First-principles data

Zn$_{2}$CdMgSe$_{4}$ (space group Pm)
functional: DFT (PBE)
E$_{f}$: -0.80 eV atom⁻¹

Na3Bi (space group Fm-3m)
functional: PW91
lowest zone-center optical phonon frequency (negative if imaginary): 79.45 cm^-1

AlTlH$_{4}$ (space group I4/mcm), +4.5% biaxial strain in the (001) plane
functional: DFT (PBE)
hole effective mass (harmonic mean over directions): 0.407 m0
strain energy: 8.086 meV/atom
average in-plane normal stress (+ tensile, − compressive): 2.343 GPa

Hf$_{7}$Sr$_{2}$O$_{16}$ (space group R-3), -2.25% biaxial strain in the (0001) plane, other dimensions held
functional: MACE-MPA-0 (machine-learned potential)
strain energy: 18.46 meV/atom
average in-plane normal stress (+ tensile, − compressive): -10.94 GPa

TaWSe$_{2}$Te$_{2}$ (space group P-6m2), +1.6% uniaxial strain along [1-100]
functional: DFT (LDA)
calculated bandgap: 0.00 eV

TiInCs$_{2}$H$_{6}$ (space group Fm-3m)
functional: MACE-MPA-0 (machine-learned potential)
remark: without LO-TO splitting
maximum zone-center phonon frequency (no LO-TO splitting): 1169 cm^-1

Zn$_{5}$CuO$_{6}$ (space group P3m1)
functional: DFT (PBEsol)
lattice parameter along the a axis: 3.225 Å
lattice constant c: 15.65 Å
calculated density: 5.729 g/cc
mean NN distance: 1.962 Å
shortest bond length from O to its first coordination sphere: 1.946 Å
longest O–X distance (X = first-shell neighbor): 2.003 Å

TlAg$_{2}$GdS$_{3}$ (space group Pnma)
functional: PBE+U
E$_{f}$: -1.07 eV atom⁻¹

TiSnEu$_{2}$O$_{6}$ (space group P4/mmm)
functional: DFT (r2SCAN)
calculated bandgap: 0.00 eV

W2Mo2S7Se (space group Pm), -1.5% biaxial strain in the (001) plane
functional: GFN1-xTB (tight binding)
remark: doubtful: it relaxed to a cell whose proportions differ from the given one's by over 8%
hole effective mass (harmonic mean over directions): 0.860 m0
strain energy: 5.224 meV/atom
average in-plane normal stress (+ tensile, − compressive): -3.295 GPa

ZrV4N5 (space group Immm), +2.4% uniaxial strain along [100], other dimensions held
functional: DFT (PBEsol)
remark: doubtful
strain energy: 7.726 meV/atom

TmLa2Mn9Ga6 (space group P6/mmm)
functional: DFT (PBE)
V/N: 17.2 A^3/atom

AgCu2N (space group P4/mmm)
functional: PET-OMat-S (machine-learned potential)
lowest zone-center optical phonon frequency (negative if imaginary): 61.53 cm^-1

InGa2PAs2 (space group I-4m2)
functional: SCAN
calculated E$_{g}$^dir: 0.681 eV

CdAu$_{3}$MnBe$_{3}$ (space group R3)
functional: PET-OMat-S (machine-learned potential)
elastic constant C$_{11}$: 116.5 GPa
elastic constant C$_{12}$: 142.8 GPa
elastic constant C$_{13}$: 74.83 GPa
elastic constant C$_{33}$: 197.2 GPa
elastic constant C$_{44}$: 24.46 GPa
max. Γ phonon freq. (computed cell): 437.6 cm^-1

MgZn2Se3 (space group Imm2)
functional: LAK
remark: doubtful: it includes the strain energy of another functional's geometry
E$_{f}$: -1.06 eV atom⁻¹

In$_{2}$NP (space group P3m1), -0.8% uniaxial strain along [1-100]
functional: DFT (PBEsol)
V/N: 20.1 A^3/atom

MgHg$_{4}$SeTe$_{4}$ (space group R3m)
functional: DFT (PBEsol)
calculated density: 7.062 g/cc
mean NN distance: 2.763 Å
lattice parameter along the a axis: 4.558 Å
lattice constant c: 55.53 Å
⟨d⟩ from the Mg site to its 4 NNs: 2.781 Å

TiFeLiO$_{4}$ (space group C2)
functional: rigid-ion Morse (force field)
V/N: 9.8 A^3/atom

Zn$_{2}$ScAu (space group Fm-3m)
functional: DFT (PBE)
remark: without LO-TO splitting
maximum zone-center phonon frequency (no LO-TO splitting): 235 cm^-1

SrPbTi2O6 (space group I-42m), -1% biaxial strain in the (001) plane
functional: DFT (PBEsol)
lattice parameter along the a axis: 5.462 Å
lattice constant c: 7.906 Å
calculated density: 6.850 g/cc
mean NN distance: 2.085 Å
shortest bond length from Sr to its first coordination sphere: 2.617 Å
longest Sr–X distance (X = first-shell neighbor): 2.918 Å

PdFe3 (space group C2/m)
functional: PW91
remark: not the ground state
magnetization M: 0.00 μ_B/atom

HfZrSr$_{2}$O$_{6}$ (space group P4/mmm), on the lattice of Sr2ZrTiO6
functional: DFT (LDA)
remark: doubtful
hole effective mass (harmonic mean over directions): 1.176 m0

MgRbCsSe$_{2}$ (space group P-4m2)
functional: DFT (PBEsol)
average electron effective mass: 0.30 m0